We ran mBEEF on a PtSeTe(010) slab (P2_1/m) (7.8 Å thick film) and found that its density of electronic states g(E) within roughly 0.2 eV on either side of the Fermi level is 0.576 states/eV per atom.

We ran DFT-r2SCAN on the (100) face of hafnium titanium nitride (Hf5TiN5) (C2/m) (9.4 Å thick film) and found that its density of electronic states g(E) within roughly 0.2 eV on either side of the Fermi level is 0.447 states/eV per atom.

We ran DFT-PBEsol on the (110) face of Nb-Ni-Al compound NbNi2Al (P4/mmm) (13.7 Å thick film) and found that its density of electronic states g(E) within roughly 0.2 eV on either side of the Fermi level is 0.624 states/eV per atom.

We ran DFT-r2SCAN on vanadium niobium tantalum carbide (V2NbTa2C5) (I4/mmm) and found that its density of electronic states g(E) within roughly 0.2 eV on either side of the Fermi level is 0.461 states/eV per atom.

When the (10-10) face of Y-Ir-Ni-Al compound Y3IrNi2Al3 (P-62m) (18.1 Å thick film) is calculated with DFT-PBEsol, the density of electronic states g(E) within roughly 0.2 eV on either side of the Fermi level is 0.858 states/eV per atom.

When the Ca-Pd-Bi compound Ca6PdBi2 (P-62m) is calculated with DFT-PBEsol, the density of electronic states g(E) within roughly 0.2 eV on either side of the Fermi level is 0.713 states/eV per atom, the VRH shear modulus G is 19.94 GPa, the polycrystalline Young's modulus (Hill) is 50.67 GPa, the elastic constant C11 is 62.93 GPa, the elastic constant C12 is 24.30 GPa and the elastic constant C13 is 24.33 GPa.

We ran DFT-PBEsol on the (110) surface of PtPdCu2 (Fm-3m) (8.4 Å film) (remark: doubtful) and found that its density of electronic states g(E) within roughly 0.2 eV on either side of the Fermi level is 1.488 states/eV per atom.

We ran DFT-r2SCAN on the (11-20) face of Ca-Pd-Cu-Ga compound CaPdCuGa (R3m) (12.8 Å thick film) and found that its density of electronic states g(E) within roughly 0.2 eV on either side of the Fermi level is 0.498 states/eV per atom.

When the (10-10) surface of Hf3Co2Au3 (P-62m) (6.0 Å film) is calculated with DFT-r2SCAN, the density of electronic states g(E) within roughly 0.2 eV on either side of the Fermi level is 0.607 states/eV per atom.

When Sc4C2SbTe (P-6m2) is calculated with DFT-HSE06, the density of electronic states g(E) within roughly 0.2 eV on either side of the Fermi level is 0.232 states/eV per atom.

We ran MS-B86bl on the (110) face of La-Y-Cu compound LaYCu2 (Fm-3m) (12.4 Å thick film) and found that its density of electronic states g(E) within roughly 0.2 eV on either side of the Fermi level is 0.875 states/eV per atom.

When the (010) face of zirconium manganese germanide (ZrMnGe) (Pnma) (7.4 Å thick film) is calculated with SCAN+rVV10, the density of electronic states g(E) within roughly 0.2 eV on either side of the Fermi level is 0.703 states/eV per atom, the spin polarisation near the Fermi level is -7.26 % and the highest spin moment of any atom is 3.765 μB.

We ran DFT-PBEsol on the (110) face of Ti-Ta-Rh compound Ti2TaRh3 (P4/mmm) (4.1 Å thick film) and found that its density of electronic states g(E) within roughly 0.2 eV on either side of the Fermi level is 1.071 states/eV per atom.

We ran TASK on the Mg-Pr compound Mg3Pr (Fm-3m) (remark: doubtful) and found that its density of electronic states g(E) within roughly 0.2 eV on either side of the Fermi level is 1.152 states/eV per atom, its mean Fermi velocity ⟨vF⟩ is 1.731 10⁵ m/s and its spin polarisation near the Fermi level is 76.09 %.

When the (110) surface of LiMoOsAl (F-43m) (8.5 Å film) is calculated with DFT-PBEsol, the density of electronic states g(E) within roughly 0.2 eV on either side of the Fermi level is 0.708 states/eV per atom.

When the (001) surface of Te (Pm-3m) (13.0 Å film) is calculated with r2SCAN+SOC, the density of electronic states g(E) within roughly 0.2 eV on either side of the Fermi level is 0.511 states/eV per atom.

When a (001) film of niobium vanadium carbide (Nb2VC2) (thickness ≈ 11 Å, indices referred to the ordered cell, W substituted for the outermost V) is calculated with DFT-HSE06, the density of electronic states g(E) within roughly 0.2 eV on either side of the Fermi level is 0.467 states/eV per atom.

When the (110) face of lanthanum rhodium phosphide (LaRhP) (I4_1md) (5.8 Å thick film) is calculated with r2SCAN+SOC, the density of electronic states g(E) within roughly 0.2 eV on either side of the Fermi level is 0.578 states/eV per atom.

We ran AM05 on HfZr3Sb2P2 (P3m1) and found that its density of electronic states g(E) within roughly 0.2 eV on either side of the Fermi level is 0.230 states/eV per atom.

We ran BLYP on the (10-10) face of scandium palladium aluminum silicide (Sc3Pd2Al3Si) (P-62m) (12.2 Å thick film) and found that its density of electronic states g(E) within roughly 0.2 eV on either side of the Fermi level is 0.570 states/eV per atom.

When LaAu2ZnGa2 (P-3m1) is calculated with BEEF-vdW, the density of electronic states g(E) within roughly 0.2 eV on either side of the Fermi level is 0.483 states/eV per atom.

When the (101) surface of PdIn4 (P4/nbm) (8.5 Å film) is calculated with DFT-r2SCAN, the density of electronic states g(E) within roughly 0.2 eV on either side of the Fermi level is 0.462 states/eV per atom.

We ran HSE12s on the (110) surface of WRhPt (Imm2) (8.9 Å film) and found that its density of electronic states g(E) within roughly 0.2 eV on either side of the Fermi level is 0.637 states/eV per atom.

We ran DFT-PBEsol on the (10-11) face of iron germanide (Fe3Ge2) (R-3m) (12.5 Å thick film) and found that its density of electronic states g(E) within roughly 0.2 eV on either side of the Fermi level is 0.681 states/eV per atom, its spin polarisation near the Fermi level is -17.75 % and its highest spin moment of any atom is 2.165 μB.

We ran HSE12s on a (10-10) film of Y-Rh-Ga-Sn compound Y3RhGa3Sn2 (~12 Å thick, indexed on the ordered crystal's axes) and found that its density of electronic states g(E) within roughly 0.2 eV on either side of the Fermi level is 0.386 states/eV per atom.

We ran r2SCAN+SOC on the (010) face of yttrium platinum selenide (Y7Pt2Se2) (Imm2) (15.1 Å thick film) and found that its density of electronic states g(E) within roughly 0.2 eV on either side of the Fermi level is 0.906 states/eV per atom.

We ran DFT-HSE06 on the (010) surface of MoRuNi (P21/m) (6.3 Å film) and found that its density of electronic states g(E) within roughly 0.2 eV on either side of the Fermi level is 0.739 states/eV per atom.

When the (11-20) surface of Ba2MgAu (R3m) (4.7 Å film) is calculated with DFT-HSE06 (remark: doubtful), the density of electronic states g(E) within roughly 0.2 eV on either side of the Fermi level is 0.765 states/eV per atom.

We ran DFT-r2SCAN on cerium cobalt antimonide (CeCoSb2) (P4/nmm) (remark: doubtful) and found that its density of electronic states g(E) within roughly 0.2 eV on either side of the Fermi level is 0.861 states/eV per atom, its spin polarisation near the Fermi level is -48.78 % and its highest spin moment of any atom is 1.351 μB.

We ran DFT-PBEsol on the (101) face of Pt-Cu compound Pt3Cu4 (I4/mmm) (8.2 Å thick film) and found that its density of electronic states g(E) within roughly 0.2 eV on either side of the Fermi level is 0.757 states/eV per atom.

When the (010) face of Mn-Cu-Zn compound MnCu2Zn6 (C2/m) (5.7 Å thick film) is calculated with HSE12 (remark: not the ground state), the density of electronic states g(E) within roughly 0.2 eV on either side of the Fermi level is 0.279 states/eV per atom, the spin polarisation near the Fermi level is -11.63 % and the highest spin moment of any atom is 4.412 μB.

We ran DFT-PBEsol on a β-U2N3(10-11) slab (8.3 Å thick film) and found that its density of electronic states g(E) within roughly 0.2 eV on either side of the Fermi level is 1.393 states/eV per atom, its spin polarisation near the Fermi level is 79.14 % and its highest spin moment of any atom is 1.205 μB.